Simulation summary

With r2SCAN, we obtain for MoSrBa2O6 [No. 14] a distance to the next valence band of 0.00 eV.
Calculations on TaAgCl6 [No. 148] with r2SCAN+rVV10 yield a distance to the next valence band of 0.06 eV.
With r2SCAN, we obtain for CaNa3B5O10 [No. 2] a distance to the next valence band of 0.11 eV.
Calculations on C10H11N3OS [No. 2] with r2SCAN+rVV10 yield a distance to the next valence band of 0.00 eV.
With r2SCAN+rVV10, we obtain for C7H7IO [No. 29] a distance to the next valence band of 0.00 eV.
With r2SCAN+rVV10, we obtain for C5H5AgN2O4 [C2/c] a distance to the next valence band of 0.00 eV.
With r2SCAN, we obtain for NaSm3GeS7 [P63] a distance to the next valence band of 0.00 eV.
With r2SCAN+rVV10, we obtain for YPm3Cs4S8 [No. 166] a distance to the next valence band of 0.00 eV.
With r2SCAN, we obtain for LaSnSbO6 [P312] a distance to the next valence band of 0.04 eV.
Calculations on Ra2PoO [P4/nmm] with r2SCAN+rVV10 yield a distance to the next valence band of 0.00 eV.
With r2SCAN+rVV10, we obtain for AlK3Cs6Sb4 [No. 194] a distance to the next valence band of 0.03 eV.
With r2SCAN, we obtain for X1-holmium monosilicate a distance to the next valence band of 0.00 eV.
Calculations on UPm2Sr3P6 [No. 12] with r2SCAN+rVV10 yield a distance to the next valence band of 0.17 eV.
Calculations on CsScPo2 [P63/mmc] with r2SCAN+rVV10 yield a distance to the next valence band of 0.00 eV.
With r2SCAN+rVV10, we obtain for Rb4Ga2S5 [P-1] a distance to the next valence band of 0.04 eV.
With r2SCAN, we obtain for KCaSiO4H [No. 4] a distance to the next valence band of 0.00 eV.